First-principles data

[r2SCAN] amorphous Ga-Zn-O with Ga:Zn = 5:1, O atom (bonded to 2 Ga and 1 Zn at 1.83 to 2.01 Å), quenched sample no. 3, free of defects (remark: such values missed their lab check; a learned potential made the glass): nuclear quadrupole coupling constant C_Q of ¹⁷O = 4.51 MHz, asymmetry parameter of the nuclear quadrupole interaction = 0.81
[G0W0@ωB97X-D3(BJ)//ωB97X-D3(BJ)] gaseous GeH3(SH), name: (sulfanyl)germane: negative of the energy of occupied level 1 relative to vacuum, counted from the highest, degenerate levels grouped = 9.8 eV, negative of the energy of occupied level 2 relative to vacuum, counted from the highest, degenerate levels grouped = 11.6 eV, negative of the energy of occupied level 3 relative to vacuum, counted from the highest, degenerate levels grouped = 12.6 eV, negative of the energy of occupied level 4 relative to vacuum, counted from the highest, degenerate levels grouped = 12.9 eV, negative of the energy of occupied level 5 relative to vacuum, counted from the highest, degenerate levels grouped = 14.4 eV, negative of the energy of occupied level 6 relative to vacuum, counted from the highest, degenerate levels grouped = 18.6 eV
[DD-PBE0 on HSE06 geometries] ferroelectric orthorhombic hafnium oxide, La_Hf, charge +2, spin 3/2, about C1 symmetry, nucleus: O with 1 O at 2.08 Å, 2 Hf at 2.09 to 2.11 Å and 1 La at 2.31 Å, 5.19 Å from the atom with the most spin (remark: a lower, rearranged state exists; the ground state is unsure; the defect's images may have set the spin's place; the electron may be partly the host's own): ¹⁷O hyperfine coupling (Axx + Ayy + Azz)/3 = -18.2 MHz, A_dip(¹⁷O) (A∥ = A_iso + 2A_dip) = -28.4 MHz, nuclear quadrupole coupling constant of ¹⁷O = -8.76 MHz, net unpaired spin inside the atomic Voronoi polyhedron = 0.518 electrons
[RPBE + harmonic transition-state theory on rescaled rev-vdW-DF2 geometries and vibrations] outward diffusion of H at the Ru(10-11) surface, the most weakly bound atom of an adsorbed layer of 15.1 H atoms/nm² (10 per cell), with the others left on the surface, from its most stable site up to 2.15 Å deep to that on the surface, no tunneling (remark: not checked against measurements; the saddle leads to a state with another adatom moved): log₁₀(k/s⁻¹) at 200 °C = 7.9, log₁₀(k/s⁻¹) at 300 °C = 8.8, log₁₀(k/s⁻¹) at 400 °C = 9.5
[HSE06 at r²SCAN's lattice] beta-gallium oxide [C2/m, no. 12], (Si_Ga + Li_Ga) complex, charge -1, at a 4-fold site of Ga and a 6-fold site of Ga, C1 symmetry, local vibrational mode: the 3rd highest of 4, mainly a stretch of O-Si (remark: its lab check passed, but had no case like this): harmonic vibrational frequency = 869 cm-1
[RPBE//rev-vdW-DF2] the reaction CH2NCH2* → CH2NCH* + H* on Al/Cu-terminated η2-CuAl(001) (axes b < c < a) (remark: not checked against measurements): ΔEr (each adsorbed species calculated separately) = 0.54 eV
[r²SCAN+rVV10 with PBEsol's Born charges and ε∞] rutile TiO2 supercell (16 formula units) with 1 Ga substituting for Ti and 1 Cl for O, lowest-energy config. found, zero-stress cell, s.g. Cm, ideal-rutile axes a ≤ b, monodomain, const. strain, 0 K (remark: this method missed its lab check; the rutile cell can't hold a distortion that may lower it; the cell is polar, so this may be a frozen ferroelectric's response; undoped rutile TiO2 comes out much too soft): orientationally averaged static dielectric constant = 143, zero-frequency relative permittivity along a = 92.1, static εr along b = 92.1, static relative permittivity along the c axis = 244
[HSE06] Al8SbAs7 [F-43m, no. 216], Mo_Al, ordered alloy, 16e site, 3 As + 1 Sb neighbours at a mean 2.49 Å, pure elements as reservoirs (remark: a hybrid suits this metal reservoir poorly; not checked against measurements): defect formation energy E^f for a mid-gap Fermi level = 2.99 eV, preferred defect charge q with the electron chemical potential at mid-gap = 1 e, ΔEf(q = +1) with the Fermi energy at the VBM = 2.16 eV, ΔEf(q = 0) with the Fermi energy at the VBM = 3.12 eV, ΔEf(q = -1) with the Fermi energy at the VBM = 4.75 eV
[harmonic transition-state theory on rev-vdW-DF2] the reaction N2O* → NO* + N* on Mo(110) precovered with 2.3 (EtCp) per nm², 1.75 nm² cell (remark: this method missed its lab check on clean surfaces' barriers; an adsorbed state may be short-lived; it may split as it lands): log10 of the forward rate constant in s⁻¹ at 200 °C = 7.5, log10 of the forward rate constant in s⁻¹ at 300 °C = 8.5, log10 of the forward rate constant in s⁻¹ at 400 °C = 9.2
[optB88-vdW//rev-vdW-DF2] reaction NiCp(NO)* → Ni(cyclo[CCHCHCHCH])(NO)* + H* on Al-terminated NiAl(100) (remark: the same calculation in rev-vdW-DF2 missed its lab check; it probably has a faster way to split): saddle-point energy with respect to the gaseous reactant = -2.84 eV
[ωB97X-D3(BJ)] gaseous CoH2(CH3)(PF3)3: permanent electric dipole moment (μ) = 0.19 D
[RPBE//rev-vdW-DF2] reaction [CH3][N]1[SiH2]2[N]([CH3])[C]12[CH3]* → cyclo[C(CH3)(NCH3)N(CH3)SiH2]* on Ni/Si-terminated NiSi(010) (axes b < a < c) (remark: a bond is so stretched that an adsorbate may be little more than its pieces; further bonds break past the saddle; the top lies below the separated reactants or products): forward activation barrier from the adsorbed reactant = 0.27 eV
[r2SCAN] zinc sulfide [F-43m, no. 216], under uniaxial tension along [100], all other stress components relaxed: minimum phonon frequency over q-points commensurate with a small supercell at a tensile strain of 30% (excluding acoustic modes at Γ, imaginary given as negative) = 1.68 THz
[LAK ΔSCF on r²SCAN geometries] amorphous-phase In2O3, O atom (neighbours In at 2.11 Å (which has 5 O), In at 2.14 Å (5 O), In at 2.33 Å (6 O), In at 2.39 Å (6 O); 2.53 Å from the defect) at an O vacancy (charge +2; the missing O was bonded to 3 In; nearest metals In at 2.3 Å, In at 2.3 Å, In at 2.6 Å, In at 3.0 Å and In at 3.5 Å) (remark: not checked against measurements; a learned potential made the glass; includes a lasting rearrangement of the glass; without the cell's charged background, about 0.2 eV higher per unit of positive charge): ΔBE(O 1s) relative to the O mean in the defect-free film = 0.21 eV
[r²SCAN+rVV10//rev-vdW-DF2] splitting of H2* into 2 H* on Si-terminated TaSi2(10-12) with Cl precoverage of 5.2 per nm², slab cell with a surface area of 1.53 nm² (remark: not checked against measurements): ΔEr (each adsorbed species calculated separately) = -0.52 eV
[PBE0-D3(BJ)/SMD//B3LYP-D4] aqueous cleavage of the B-O bond of BF2-OSi(OH)3 (a cluster model of borosilicate glass) by HF with H3PO4, associative route in 1 M pre-associated etchant with 3 extra explicit solvent waters (remark: this method missed its lab check; the change with temperature is unreliable; rough, as its top isn't a saddle): log10 of the pseudo-first-order Eyring rate constant per bond in s⁻¹ at 80 °C and 1 mol/L preassociated etchant = 0.4, log10 of the pseudo-first-order Eyring rate constant per bond in s⁻¹ at 160 °C and 1 mol/L preassociated etchant = 3.1
[r2SCAN] vacant O site near the boundary between non-crystalline La2O3 and non-crystalline SiO2, 1.2 Å into the amorphous SiO2 from interface 1, total charge 0, reaction: Si-Si + H2 → Si-H + H-Si (remark: one path at one site in one model; may include a change elsewhere in the stack; only H's modes are counted; not checked against measurements): ZPE correction to the forward barrier (H) = 0.042 eV, zero-point energy contribution to the forward reaction barrier for deuterium = 0.029 eV, ZPE correction to the reverse activation energy (H) = -0.108 eV, zero-point correction to the reverse barrier with deuterium = -0.077 eV, ZPE correction to the reaction energy (H) = 0.150 eV, reaction-energy shift from zero-point motion for ²H = 0.106 eV
[r²SCAN+rVV10] (2×2) phase of fcc-site O on Ir(111) at 1/4 ML coverage, Cl atom (bonded to Ge; 4.0 Å above the adsorbate-free surface's top heavy atom) of intact adsorbed GeCl4, areal coverage of 0.98 per square nanometer (remark: at best metastable, as a reacted form is lower): bond length d(Cl-Ge) = 2.17 Å
[rev-vdW-DF2] bilayer of GaSe-type GaInS2 (S-Ga-In-S from the bottom) in AbbA BccB stacking, site order: bottom to top, uppercase = anion (remark: not checked against measurements): energy of the valence band top measured from the vacuum level above = -6.542 eV, conduction band minimum relative to the top vacuum level = -5.213 eV
[r²SCAN ΔSCF] amorphous Ga-Zn-O with Ga:Zn = 1:1, Ga atom (neighbours O at 1.85, 1.89, 1.96 and 2.24 Å; H at 1.60 Å; nearest metal Ga at 2.89 Å; 1.6 Å from the defect) at an O vacancy holding one H (charge +1; as H on metal; the missing O was bonded to 2 Ga and 1 Zn; nearest metals Ga at 1.8 Å, Zn at 2.0 Å, Ga at 3.1 Å, Ga at 3.5 Å and Zn at 3.6 Å) (remark: not checked against measurements; a learned potential made the glass; without the cell's charged background, about 0.2 eV higher per unit of positive charge): ΔBE(Ga 2p) relative to the Ga mean in the defect-free film = 0.27 eV
[LC-ωPBE-D3(BJ)/SMD//B3LYP-D4] neutral-water cleavage of the Si-Si bond in SiH3-SiH3, a cluster model for silicon, in the aqueous phase, microsolvated by 6 additional waters, in pure water, associative channel (remark: this method missed its lab check): G_rel of the product complex (25 °C, reference: infinitely separated reactants) = -46.1 kJ/mol
[r²SCAN+rVV10] RuCp2 adsorbed on Pt(111), with a quarter layer of O in fcc hollows (2×2), coverage 0.94 per nm², intact (remark: the program warned about an electronic state; partly dissociated, with a bond stretched by over 18%; a bond of the surface opens): length of the shortest adsorbate-to-surface Ru-Pt bond = 2.78 Å, length of the shortest adsorbate-to-surface Ru-O bond = 2.10 Å, length of the shortest adsorbate-to-surface C-Pt bond = 2.07 Å, length of the shortest adsorbate-to-surface C-O bond = 1.45 Å, largest Ru-C bond length change, adsorbed minus free molecule = 1.380 Å, largest change in C–C bond distance upon adsorption = 0.102 Å
[optB88-vdW//rev-vdW-DF2] H* on Al-terminated Al3Ti(110) with C preadsorbed at a coverage of 10.7 nm⁻², slab cell with a surface area of 1.4 nm² (remark: the same calculation in rev-vdW-DF2 missed its lab check on clean surfaces; the surface itself rearranges; the layer rearranges into a lower form than its reference; the layer has a lower arrangement that the search missed; may include a further rebuilding of the surface): formation energy w.r.t. H2 gas = -0.69 eV, adsorption energy penalty vs. the clean surface (positive = weaker binding) = -0.55 eV
[rev-vdW-DF2] H–Si(100)(2×1) with one Si–H bond per dimer atom, band of the C-C stretch of CH3 bonded to C (mixed with the rock of CH3 bonded to C; bend of CH bonded to two C and Ru; the lower in wavenumber of 2 such; one mode per cell) at the reacting site after the step Si-H* + Ru(EtCp)(dmpd) → Si-Ru(EtCp)* + Hdmpd (dmpd = 2,4-dimethylpentadienyl), 1.2 nm² per periodic cell (remark: not checked against measurements; the product may have lower forms): infrared intensity per cell for polarization perpendicular to the surface = 0.1 km/mol